Computed values

- gas-phase dissociative electron attachment e⁻ + MoCpCl(CO) → MoCl(CO)⁻ + Cp: B2GP-PLYP-D3(BJ)//ωB97X-D3(BJ) (remark: not checked against measurements) thermochemical threshold energy at 0 K 2.80 eV
- a-Ta₂O₅ with an OH site density of 4.7 sites/nm², reaction [C6H6N]* + MoO2Cl2 → Cl* + [C6H6N]MoO2Cl at a full inhibitor layer of aniline (bound by aniline + OH* → C6H6N* + H2O; 3.9 per nm²), less one molecule per cell,, in-plane cell area 1.27 nm²: rev-vdW-DF2//r2SCAN+rVV10 (remark: not checked against measurements; one patch of a glass that a learned potential made; the slab has a lower form) transition-state energy (relative to the separated reactants) 0.10 eV, activation barrier (from the adsorbed state) 0.57 eV, reaction energy (from the separated reactants to the separated products) 0.22 eV
- monoclinic HfO2 (P21/c), interstitial Ru, charge -1, spin 1/2, about C1 symmetry, nucleus: Hf with 7 O at 2.06 to 2.32 Å and 1 Ru at 2.68 Å, 2.68 Å from the atom with the most spin: r2SCAN on HSE06 geometries (remark: hardly checked against measurements for such a metal; this charge is never the stable one; the isotropic part lacks core polarization) isotropic ¹⁷⁷Hf hyperfine coupling a 8.69 MHz, axial ¹⁷⁷Hf hyperfine coupling b (A∥ = a + 2b) 1.49 MHz
- low-cristobalite SiO₂(101) carrying 4.9 single (Q³) SiOH groups per 100 Å², reaction O-SiHMe2* + H → O-SiHMe(CH2)* + H2 (hydrogen abstraction by a radical; following O-H* + SiH2Me2 → O-SiHMe2* + H2; the grafted Si is bonded to one O of the surface), A_cell = 1.63 nm²: transition-state theory on HSE06-D3(BJ)//r2SCAN+rVV10 with a CCSD(T) cluster correction (remark: not checked against measurements) log10 of the rate of crossing the barrier in s⁻¹ (from the gas at 1 Torr, per free site, 100 °C) -0.2, log10 of the rate of crossing the barrier in s⁻¹ (from the gas at 1 Torr, per free site, 200 °C) 1.0, log10 of the rate of crossing the barrier in s⁻¹ (from the gas at 1 Torr, per free site, 300 °C) 1.8, log10 of the rate of crossing the barrier in s⁻¹ (from the gas at 1 Torr, per free site, 400 °C) 2.4
- surface reaction RhF* → Rh* + F* on the Si-terminated MnP-type RhSi(011) surface (axes b < a < c): optB88-vdW//rev-vdW-DF2 (remark: this method puts whole depositions too far uphill; a bond is so stretched that an adsorbate may be little more than its pieces) reaction energy (each species adsorbed separately) -0.83 eV
- gas-phase dissociative ionization e⁻ + HfCl3(acac) → HfCl3⁺ + acac + 2 e⁻, acac: acetylacetonato: PBE0-D3(BJ)//ωB97X-D3(BJ) (remark: not checked against measurements) thermochemical threshold energy at 0 K 13.22 eV
- Pt(111), with a quarter layer of O in fcc hollows (2×2), reaction RuCp2 → Ru(C5H5)* + C5H5* (dissociative adsorption), 1.07 nm² cell: r2SCAN+rVV10 (remark: its electronic state is in doubt) zero-point correction to the activation barrier (from the adsorbed state) -0.07 eV, zero-point correction to the transition-state energy (relative to the separated reactants) -0.08 eV, zero-point correction to the adsorption energy before reaction -0.01 eV, zero-point correction to the reaction energy (from the separated reactants to the product) -0.05 eV
- gas-phase dissociative electron attachment e⁻ + Zr(NMe2)2(OH) → Zr(NMe2)(OH) + NMe2⁻: B2GP-PLYP-D3(BJ)//ωB97X-D3(BJ) (remark: not checked against measurements; a ground state's spin is unsure) thermochemical threshold energy at 0 K 3.63 eV
- the aqueous conversion of [HfF2(OH)3(H2O)]⁻ (octahedral, singlet) to [HfF2(OH)3]⁻ (trigonal bipyramidal, singlet), balanced by liquid water: PBE0-D3(BJ)/SMD//B3LYP-D4 with no outer waters (remark: not checked against measurements) standard Gibbs energy change at 25 °C 2.8 kJ/mol
- face-centered cubic iridium, silicon-vacancy complex (SiIr–VIr), most stable configuration on the diffusion path: PBEsol (remark: this method missed its lab check) relaxation volume -6.6 Å³
- slab model of the monoclinic Hf₀.₅Zr₀.₅O₂ (111) surface (P21/c, free-standing, 5 cation layers), cations ordered in alternating Hf and Zr planes, 2 H₂O per surface, in-plane cell area 49 Å²: r2SCAN+rVV10 (remark: not checked against measurements; sensitive to the arrangement of H) magnitude of the difference between its faces' vacuum levels 0.04 eV, change in ionisation energy from the bare film (from the bulk band edge, mean of both faces) -0.42 eV
- CoAl (Pm-3m), free-standing 1.22 nm thick (111) film, 15 atomic layers, both faces Al-terminated, 300 K, current along [1-21]: r2SCAN on rescaled PBEsol geometries (remark: not checked against measurements) ballistic conductance per width (Fermi level shifted by -0.2 eV) 10.1 G₀/nm, ballistic conductance per width (Fermi level shifted by -0.1 eV) 11.0 G₀/nm, ballistic conductance per width (Fermi level shifted by +0.1 eV) 7.58 G₀/nm, ballistic conductance per width (Fermi level shifted by +0.2 eV) 7.06 G₀/nm
- InAs (space group F-43m) doped with 2.8×10²⁰ cm⁻³ Cd occupying 1.56% of the In sublattice, periodic dopants (q = 0), undoped r2SCAN+rVV10 cell: r2SCAN (remark: the same calculation in HSE06 missed its lab check) change from spin-orbit coupling in the optical effective mass (undoped host with as many holes in rigid bands) 21 %
- gaseous SiN, name: silicon mononitride: binary-encounter-Bethe (BEB) theory on Hartree-Fock orbitals with an ωB97M-V threshold peak total electron-impact ionization cross section 4.83 Å²
- pseudomorphic monolayer of Ni on Cu(111): r2SCAN+rVV10 (remark: the added element's arrangement is assumed) work function 4.9 eV
- Cl-terminated Si(100)-(2×1) (one Cl per dimer atom), etch step (*Ge)(*Si)(*SiCl)SiCl + HCl(g) → (*Si)(*SiCl)SiCl2 + *GeH (HCl breaking the Si-Ge back bond; Ge in place of one of the site's Si neighbours), A_cell = 1.18 nm²: transition-state theory on r2SCAN+rVV10 (remark: this method missed its lab check on barriers) log10 of the rate of crossing the barrier in s⁻¹ (from the gas at 1 Torr, per free site, 25 °C) -22.2, log10 of the rate of crossing the barrier in s⁻¹ (from the gas at 1 Torr, per free site, 250 °C) -11.5, log10 of the rate of crossing the barrier in s⁻¹ (from the gas at 1 Torr, per free site, 600 °C) -5.6, log10 of the rate constant of crossing the barrier in s⁻¹ (from the adsorbed state, 25 °C) -16.3, log10 of the rate constant of crossing the barrier in s⁻¹ (from the adsorbed state, 250 °C) -4.7
- amorphous multicomponent oxide with In, Ga and Zn cations in a mole ratio of 1:1:2, In atom (neighbours O at 2.05, 2.09, 2.11, 2.14 and 2.20 Å; nearest metal Zn at 2.95 Å), non-defective cell, melt-quench realization 5: r2SCAN (remark: not checked against measurements; a learned potential made the glass) initial-state In 1s binding-energy shift (relative to its element's mean in the defect-free film) -0.05 eV
- bare W(110) slab, reaction SiMe3(NEt2) → SiMe3* + NEt2* (SiMe3(NEt2) = (diethylamino)trimethylsilane), in-plane cell area 1.13 nm²: RPBE//r2SCAN+rVV10 (remark: r2SCAN+rVV10 missed its lab check on barriers) activation barrier (from the adsorbed state) 1.17 eV, transition-state energy (relative to the separated reactants) 2.19 eV
- H-covered 2×1 Si₀.₂₅Ge₀.₇₅(001) surface, reaction H* + H* → H2(g) (recombinative desorption) at neighbouring atoms of two dimers in one row (Si-H and Si-H), in-plane supercell area 2.51 nm²: rev-vdW-DF2//r2SCAN+rVV10 (remark: not checked against measurements; one random arrangement of the alloy) reaction energy (to the separated products) 2.22 eV, reaction energy (to the adsorbed products, before desorption) 2.15 eV, desorption energy of the gaseous product 0.07 eV
- HfO₂:La (Pca2₁, 18.8% cation-site substitution, 4.69% of O sites vacant for charge balance), relaxed lattice parameters and positions (zero stress), one Hf₂₆La₆O₆₁ SQS, no configurational averaging: HSE06 (remark: not checked against measurements; the polar phase is strongly distorted) mean optical permittivity 4.30
- hydroxylated α-Al₂O₃(0001) termination with 15.3 μ-OH/nm², Hf atom (in C3H8HfN; bonded to N, and to 3 O of the surface) of the adsorbed product of the step O-H* + (O)2Hf(NEtMe)2* → (O)3Hf(NEtMe)* + HNEtMe (earlier: Hf(NEtMe)4 binds at O-H and loses NEtMe as HNEtMe, then the grafted group loses NEtMe as HNEtMe to another O-H), adsorption density 0.73 nm⁻²: PBEsol ΔSCF on r2SCAN+rVV10 geometries (remark: not checked against measurements; the product may have lower forms; less sure for a transition metal in a compound) core-level Hf 4f7/2 binding-energy shift (relative to Hf bonded to 4 N in gaseous Hf(NEtMe)4) -0.54 eV
- the gas-phase protolysis SiHCl3 + (CH3)2NNH2 → SiCl3NHN(CH3)2 + H2: transition-state theory with Eckart tunneling on PBE0-D3(BJ)//ωB97X-D3(BJ) (remark: the same calculation in ωB97M-V missed its lab check on rates) log10 of the rate constant in cm³ molecule⁻¹ s⁻¹ (100 °C, high-pressure limit) -33.5, log10 of the rate constant in cm³ molecule⁻¹ s⁻¹ (200 °C, high-pressure limit) -29.9, log10 of the rate constant in cm³ molecule⁻¹ s⁻¹ (300 °C, high-pressure limit) -27.4, log10 of the rate constant in cm³ molecule⁻¹ s⁻¹ (400 °C, high-pressure limit) -25.6
- Al(111) (clean surface), N atom (bonded to 2 C, and to Al of the surface) of intact adsorbed pyridine, adsorption density 0.91 nm⁻²: RPBE ΔSCF on r2SCAN+rVV10 geometries (remark: not checked against measurements) core-level N 1s binding-energy shift (relative to N bonded to 2 C in gaseous pyridine, after adding the adsorbate-free surface's work function) -1.24 eV
- amorphous In-Ga-Zn oxide (In:Ga:Zn = 4:1:1), O atom (neighbours In at 2.19 Å (which has 6 O), In at 2.25 Å (6 O), In at 2.32 Å (5 O), In at 2.35 Å (5 O); 2.6 Å from the defect) at an O vacancy (charge +1; the missing O was bonded to 3 In; nearest metals In at 1.8 Å, In at 2.3 Å, In at 2.7 Å, In at 3.8 Å and In at 3.9 Å): r2SCAN (remark: not checked against measurements; a learned potential made the glass; it may ionize in a larger cell; this form is never the stable one in HSE06) isotropic ¹⁷O hyperfine coupling -90.0 MHz, principal ¹⁷O hyperfine value (smallest in size) -79.0 MHz, principal ¹⁷O hyperfine value (middle in size) -79.0 MHz, principal ¹⁷O hyperfine value (largest in size) -112 MHz
- SiBr2Cl2 adsorbed on Si-terminated NbSi2(10-12): detailed balance with unit sticking on rev-vdW-DF2 (remark: this method missed its lab check on binding energies) log10 of the desorption rate constant in s⁻¹ (200 °C) 12.6, log10 of the desorption rate constant in s⁻¹ (300 °C) 13.3, log10 of the desorption rate constant in s⁻¹ (400 °C) 13.7
- LuSi (lutetium monosilicide) (Cmcm, #63): r2SCAN (remark: not checked against measurements) ballistic conductance per area (across the (001) plane) 0.765 ×10¹⁵ S/m², ballistic conductance per area (across the (100) plane) 0.227 ×10¹⁵ S/m², ballistic conductance per area (across the (010) plane) 0.303 ×10¹⁵ S/m², ballistic conductance per area (across the (110) plane) 0.244 ×10¹⁵ S/m², ballistic conductance per area (across the (101) plane) 0.589 ×10¹⁵ S/m², ballistic conductance per area (across the (011) plane) 0.723 ×10¹⁵ S/m²
- AlH₃F* → AlH₂F* + H* on Al/Ir-terminated IrAl(110): RPBE//rev-vdW-DF2 (remark: this method puts whole depositions too far uphill; a bond is so stretched that an adsorbate may be little more than its pieces) reaction energy (each species adsorbed separately) -0.55 eV
- bare Mo(110) slab, MoCl5 adsorbed on a full inhibitor layer of butanoic acid (bound by nPrCOOH → C4H7O* + O* + ½ H2; 3.9 per nm²), in-plane cell area 1.54 nm²: transition-state theory on rev-vdW-DF2//r2SCAN+rVV10 (remark: not checked against measurements; the adsorbed precursor is ionized, so this holds only at about one per cell; with estimated vibrations) Arrhenius activation energy of molecular desorption (400 °C) 0.86 eV, log10 of the rate constant of molecular desorption in s⁻¹ (250 °C) 8.5, log10 of the rate constant of molecular desorption in s⁻¹ (400 °C) 10.4, log10 of the rate constant of molecular desorption in s⁻¹ (550 °C) 11.6
- an O vacancy near the interface of amorphous SiO2 on amorphous InGaZnO4 (model 2), 1.8 Å into the amorphous SiO2 from interface 1, total charge 0, reaction: Si-Si + NH3 → Si-NH2 + H-Si: r2SCAN+rVV10 (remark: one path at one site in one model; may include a change elsewhere in the stack; more than one step, with one saddle converged; not checked against measurements) energy of the transition state relative to the neutral site alone and NH3 in the gas 0.09 eV
- gas-phase dissociative ionization e⁻ + GaMe(dmae) → Ga(dmae) + CH3⁺ + 2 e⁻, dmae: 2-dimethylaminoethoxo: ωB97M-V//ωB97X-D3(BJ) (remark: not checked against measurements) thermochemical threshold energy at 0 K 10.77 eV
- gas-phase ion-pair formation e⁻ + AlPhCl → AlPh⁺ + Cl⁻ + e⁻: r2SCAN-D4//ωB97X-D3(BJ) (remark: not checked against measurements) thermochemical threshold energy at 0 K 7.69 eV
- polar orthorhombic (Pca21) HfO2 with Ce on 6.25% of the cation sites, (111) film at -3% biaxial strain, one quasi-random Hf30Ce2O64 cell, uniform polarization reversal with oxygen crossing the cation planes, through Pbcm: HSE06 on r2SCAN+rVV10 geometries (remark: not checked against measurements) switching barrier 158.1 meV per formula unit